Calculated properties

[r²SCAN] LiBC (P6₃/mmc), neutral B-site vacancy, B-rich conditions: formation energy = 5.33 eV
[r2SCAN+rVV10] Sc₇CBr₁₂ (R3), neutral Sc-site vacancy, 3a position, fractional coordinates 0, 0, 0, scandium-rich environment: formation energy = 0.94 eV
[r2SCAN+rVV10] MgHgSe₂ (P3m1), neutral Mg-site vacancy, Mg-rich conditions: formation energy = 4.77 eV
[r2SCAN+rVV10] Al4Sb3As (P-43m), neutral Sb vacancy, Sb-rich: formation energy = 3.93 eV
[r2SCAN+rVV10] CH3CsN2O (P212121), neutral Cs vacancy, Cs-rich: formation energy = 4.86 eV
[r²SCAN] MnFe₃B₄ (Pm), neutral Fe-site vacancy, 1a position, fractional coordinates 0.26, 0, 0.5, iron-rich environment: formation energy = 1.79 eV
[r2SCAN+U] Ni₂V₂O₇ (P2₁/c), neutral O-site vacancy, 4e site (0.32, 0.63, 0.65), under O-rich conditions: formation energy = 3.40 eV
[r2SCAN+U] CoTi2O2(PO4)2 (P21/c), neutral Co vacancy, Co-rich: formation energy = 4.52 eV
[r2SCAN+rVV10] NiBi3 (Pnma), neutral Ni vacancy, Ni-rich: formation energy = 0.31 eV
[r²SCAN] LaNi₂AsN (Cmcm), neutral N-site vacancy, N-rich conditions: formation energy = 1.00 eV
[r²SCAN] ZnC₄O₄·2H₂O (C2/c), neutral H-site vacancy, 8f site at (0.03, 0.19, 0.94), H-rich conditions: formation energy = 3.16 eV
[r²SCAN] Ca₁₀(O₂)(PO₄)₆ (P3̄), neutral Ca-site vacancy, 2d site at (1/3, 2/3, 0.52), Ca-rich limit: formation energy = 8.36 eV